Ni1 Si1 (No. 62), point defect Cr(Si), Δμi ≤ 0 and vacancy E_f ≥ 0 as the only bounds on the rich limits, no limits from other compounds by optB86b-vdW on r²SCAN geometries (remark: not checked against measurements) -> Cr impurity formation energy in the Ni-rich limit, referenced to bulk Cr 1.06 eV, Cr impurity formation energy in the Si-rich limit, referenced to bulk Cr 2.04 eV
Mo2C (Pbcn), Ga on Mo's site by RPBE on r²SCAN geometries (remark: not checked against measurements) -> Ga impurity formation energy, referenced to bulk Ga and bulk Mo 1.80 eV
Al2 Pt1 (No. 225), point defect F(i), most stable site, F next to 2 Al, host Pt displaced off the lattice sites, F taken from HF with release of H2 by PBEsol on rescaled r²SCAN geometries (remark: not checked against measurements; the lowest interstitial has a host atom off its site, which may take a high barrier to reach; in the undisturbed crystal it would dissolve less, bind to vacancies more strongly and perhaps move faster) -> solution energy without ZPE correction 0.61 eV, impurity solution energy after r2SCAN zero-point correction 0.54 eV
Ni2Al3 (P-3m1), Zn on Al's site, the lowest of the inequivalent sites by RPBE on r²SCAN geometries (remark: not checked against measurements) -> Zn impurity formation energy, referenced to bulk Zn and bulk Al 0.77 eV
C1 W1 (No. 187), point defect In(W), Δμi ≤ 0 and vacancy E_f ≥ 0 as the only bounds on the rich limits, no limits from other compounds by RPBE on r²SCAN geometries (remark: not checked against measurements) -> In impurity formation energy in the W-rich limit, referenced to bulk In 5.93 eV, In impurity formation energy in the C-rich limit, referenced to bulk In 5.53 eV
Ag atom dissolved interstitially in amorphous La2Si2O7, q = +1, midgap Fermi level, mean over the most stable site in each supercell by PBEsol on r²SCAN geometries (remark: not checked against measurements; a learned potential made the glass; the glass settled further in some cells) -> incorporation energy with respect to bulk Ag 1.23 eV, dissolution energy with respect to a free Ag atom -1.86 eV
borosilicate glass (BSG) with 4 B atoms per 15 Si atoms (Si30B8O72 cell), one CO2 molecule, most stable location in one simulation box, center-to-nearest-atom distance in undisturbed glass: 2.96 Å, shortest contact: O···B 2.79 Å by r²SCAN on r²SCAN+rVV10 geometries (remark: not checked against measurements; the glass is a bond-switching model) -> E_sol (vs. free gas, < 0 if bound) -0.22 eV
C1 Hf1 (No. 225), F at a vacancy trap on the C sublattice, F adjacent to 6 Hf, relative to the defect-free crystal and gas-phase F2, pure C as reservoir for the removed C by RPBE on rescaled r²SCAN geometries (remark: not checked against measurements) -> solution energy without ZPE correction -2.72 eV, impurity solution energy after r2SCAN zero-point correction -2.71 eV
Si2 V1 (No. 180), C at a vacancy trap on the Si sublattice, C uptake from CH4 with H2 evolution, at a site bordered by 5 Si and 5 V, counting the cost of creating the vacancy by moving one Si to its elemental phase by PBEsol on rescaled r²SCAN geometries (remark: not checked against measurements) -> solution energy without ZPE correction 4.62 eV, impurity solution energy after r2SCAN zero-point correction 4.01 eV
W2C (P-31m), interstitial V by RPBE on r²SCAN geometries (remark: not checked against measurements) -> E_sol(V) vs. bulk V 3.97 eV
W atom dissolved interstitially in amorphous Si3N4, q = +3, midgap Fermi level, mean over the most stable site in each supercell by PBEsol on r²SCAN geometries (remark: not checked against measurements; a learned potential made the glass; the guest binds to a flaw of the glass in some cells; the glass settled further in some cells) -> incorporation energy with respect to bulk W 4.72 eV, dissolution energy with respect to a free W atom -4.42 eV
In atom dissolved interstitially in amorphous HfO2, q = +3, midgap Fermi level, mean over the most stable site in each supercell by DFT (r2SCAN) (remark: not checked against measurements; a learned potential made the glass; the glass settled further in some cells) -> incorporation energy with respect to bulk In 0.54 eV, dissolution energy with respect to a free In atom -1.85 eV
a-HfAl2O5, one Ar atom, most stable location in one simulation box, center-to-nearest-atom distance in undisturbed glass: 2.03 Å, shortest contact: Ar···O 2.67 Å by r²SCAN+rVV10 (remark: not checked against measurements; a learned potential made the glass; bonds of the glass change) -> E_sol (vs. free gas, < 0 if bound) 1.44 eV, ΔZPE of dissolution 0.04 eV
O2 Ru1 (No. 136), N at a vacancy trap on the Ru sublattice, N-O coordination number 1, one O leaves its site to form the antisite O_Ru, incl. vacancy formation, μ_N from N2(g), μ_Ru from the pure element by PBEsol on rescaled r²SCAN geometries (remark: not checked against measurements; run without spin, though r2SCAN would give the crystal moments) -> solution energy without ZPE correction 3.95 eV, impurity solution energy after r2SCAN zero-point correction 4.02 eV
a-MgAl2O4, one Ar atom, most stable location in one simulation box, center-to-nearest-atom distance in undisturbed glass: 2.61 Å, shortest contact: Ar···O 2.78 Å by PBE0-D3(BJ) on r²SCAN+rVV10 geometries (remark: not checked against measurements; a learned potential made the glass) -> E_sol (vs. free gas, < 0 if bound) 0.57 eV
Al3 Ru2 (No. 139), Br at a vacancy trap on the Al sublattice, lowest-energy Al site, Br coordinated by 5 Ru and 5 Al, vacancy formation energy included, Br referenced to Br2 gas and Al to the pure element by DFT (r2SCAN) (remark: not checked against measurements) -> solution energy without ZPE correction 3.52 eV, solution energy E_sol including zero-point energy 3.55 eV
Ga atom dissolved interstitially in amorphous HfO2, q = +2, midgap Fermi level, mean over the most stable site in each supercell by PBEsol on r²SCAN geometries (remark: not checked against measurements; a learned potential made the glass; charge or spin leaves the guest in some cells) -> incorporation energy with respect to bulk Ga 0.49 eV, dissolution energy with respect to a free Ga atom -2.58 eV
interstitial Ir in borosilicate glass at 4 B : 15 Si, q = +3, midgap Fermi level, mean over the most stable site in each supercell by PBEsol on r²SCAN geometries (remark: not checked against measurements; the glass is a bond-switching model) -> incorporation energy with respect to bulk Ir 11.78 eV, dissolution energy with respect to a free Ir atom 3.40 eV
NbN (P-6m2), Rh on N's site by optB86b-vdW on r²SCAN geometries (remark: not checked against measurements) -> solution energy of Rh relative to bulk Rh and N2 8.77 eV
NbSi2 (P6222), La on Nb's site by DFT (r2SCAN) (remark: not checked against measurements) -> La impurity formation energy, referenced to bulk La and bulk Nb 4.53 eV
N1 Ta2 (No. 162), point defect Ir(i) by PBEsol on r²SCAN geometries (remark: not checked against measurements; a lower, disordered structure isn't counted) -> E_sol(Ir) vs. bulk Ir 6.68 eV
B2 Ta1 (No. 191), point defect Si(Ta) by DFT (r2SCAN) (remark: not checked against measurements; the ideal crystal is unstable in this method) -> Si impurity formation energy, referenced to bulk Si and bulk Ta 4.63 eV
a-Zr2Al2O7, one N2 molecule, most stable location in one simulation box, center-to-nearest-atom distance in undisturbed glass: 1.86 Å, shortest contact: N···O 2.28 Å by r²SCAN on r²SCAN+rVV10 geometries (remark: not checked against measurements; a learned potential made the glass; for the intact gas, which may also react with the glass) -> E_sol (vs. free gas, < 0 if bound) 2.96 eV
Pt (No. 225), point defect P(i), lowest-energy site, P coordinated by 6 Pt, P from PH3 with H2 released by PBEsol on rescaled r²SCAN geometries (remark: not checked against measurements; run without spin, though r2SCAN would give the crystal moments) -> solution energy without ZPE correction 0.80 eV, impurity solution energy after r2SCAN zero-point correction 0.64 eV